compound  space group  system  method  net magnetization [μB/atom]
Au5Cr  Pm  -  r²SCAN  0.00
CuP2MoSe6  C2  -  rev-vdW-DF2  0.29
CuCrO2  P63/mmc  spins up-down-up-down  AM05  0.00
FeGa3Mn2  P4/mmm  -  r²SCAN  0.39
AgBaCoNaO8V2  P3m1  -  GGA-PBEsol  0.21
Co5FeGa2  I4/mmm  ε = +2% along [100], all other strain components zero  GGA-PBEsol  1.16
CrNi2Rh  P4/mmm  -  GGA-PBEsol  0.36
CoFe3Ni4Pt4  Pmm2  -  GGA-PBEsol  1.20